Calculated properties

PbCuF6 (P-1) by r2SCAN → largest local moment 0.80 μ_B, volume magnetization μ_0M 0.11 T, energy change from FM to the most stable non-FM ordering 2 meV per magnetic atom
Ba3FeC3N3 (P6_3/m) by r2SCAN → calculated density 4.41 g cm⁻³, energy above the lowest-energy combination of other phases -60 meV per atom, cohesion energy 5.45 eV/atom, electronic DOS g(E_F) 0.22 per eV per atom